Simulation summary

| compound | case | functional | remark | result |
|---|---|---|---|---|
| Ir grown on Ir(211) by thermal ALD with alternating CpIr(CO)2 and O2 pulses | doses: 10 Pa for 2 s then 100 Pa for 10 s, with 5 s purges | a mean-field microkinetic model on rev-vdW-DF2 (worse than guessing on published processes) | this model missed its lab check; every site acts as a step edge in the model; the precursor already loosens a ligand as it lands; the model has no sink for the precursor's carbon, so any that stays limits growth; no growth of Ir, with solid C favoured; that may be false, as this functional puts deposition too far uphill; not yet steady | net Ir GPC at 100 °C 0.022 atoms/nm² |
| thermally activated ALD of IrSi using IrH(PF3)4/SiH3CH3 cycles on IrSi(011) terminated by silicon (cell edges b < a < c) | doses: 10 Pa for 2 s then 100 Pa for 10 s, with 5 s purges | a mean-field microkinetic model on r²SCAN+rVV10//rev-vdW-DF2 (worse than guessing on published processes) | this model missed its lab check; growth from the precursor alone may be false; no growth of IrSi; that may be false, as this functional puts deposition too far uphill; not yet steady | net Ir GPC at 400 °C 0.016 atoms/nm²; net Si GPC at 400 °C 0.026 atoms/nm² |